## In₂MnV (F-43m)
MACE-MPA-0 (machine-learned potential) results
E_form: 0.41 eV/atom

## Cl₄NRe (I4), under an applied pressure of 2 GPa
HSE results
computed E_g (direct): 1.979 eV